Compound & Symmetry & Method & Result \\
\hline
CaLaMn$_{2}$Ge$_{4}$ & I$\bar{4}$m2, No. 119 & r2SCAN meta-GGA & E$_{form}$ -0.58 eV per atom \\
RbU$_{2}$O$_{6}$ & P4/nmm, No. 129 & r2SCAN meta-GGA & calculated min. direct gap 0.52 eV \\
BeSiN$_{2}$ & Cc, No. 9 & r2SCAN meta-GGA & magnetic moment per atom 0.00 μ_B/atom \\
Li$_{2}$ZnO$_{2}$ & P2$_{1}$/m, No. 11 & TASK & calculated energy difference ΔE$_{g}$ between the smallest direct and fundamental band gaps in TASK 0.29 eV \\